DFT results

non-crystalline Nb2O5, one H2O molecule by PBE0-D3(BJ) on r2SCAN+rVV10 geometries (remark: not checked against measurements; a learned potential made the glass; for the intact gas, which may also react with the glass; in some cells one of the path's saddles is unconfirmed, so the barrier may be too low, or a lower path may be missing, or what the saddle joins is unconfirmed, or the barrier is only a lower bound for its path, or counted from a lower form of the glass, or the energy may include a settling of the glass) => diffusion energy barrier ΔE_diff (top of the easiest pathway through the glass, with the lowest-energy site as zero), median value for 5 cells 1.49 eV
non-crystalline GeSe2, one HCl molecule by r2SCAN on r2SCAN+rVV10 geometries (remark: not checked against measurements; a learned potential made the glass; in some cells the gas only turns or shifts at the saddle, or the barrier is only a lower bound for its path, or a lower path may be missing, or counted from a lower form of the glass, or the top is approximate, as no saddle converged, or one of the path's saddles is unconfirmed, so the barrier may be too low) => diffusion energy barrier ΔE_diff (top of the easiest pathway through the glass, with the lowest-energy site as zero), median value for 5 cells 0.87 eV
non-crystalline ZnSnO3, one H2O molecule, at one cell's bottleneck, in a ring of 3 Sn, 2 Zn and 5 O atoms, centred 1.67 Å from the nearest atom of the undisturbed glass, closest contact H to O 1.27 Å by PBE0-D3(BJ) on r2SCAN+rVV10 geometries (remark: not checked against measurements; a learned potential made the glass; bonds of the glass change; for the intact gas, which may also react with the glass; the energy may include a settling of the glass; a lower site may be missing) => diffusion energy barrier ΔE_diff (top of the easiest pathway through the glass, with the lowest-energy site as zero) 2.96 eV
non-crystalline InGaZnO4, one Kr atom, at one cell's bottleneck, in a ring of 3 Ga, 2 In, 1 Zn and 6 O atoms, centred 0.95 Å from the nearest atom of the undisturbed glass, closest contact Kr to Zn 2.45 Å by rev-vdW-DF2 on r2SCAN+rVV10 geometries (remark: not checked against measurements; a learned potential made the glass; bonds of the glass change; one of the path's saddles is unconfirmed, so the barrier may be too low; a lower path may be missing; the energy may include a settling of the glass) => diffusion energy barrier ΔE_diff (top of the easiest pathway through the glass, with the lowest-energy site as zero) 2.69 eV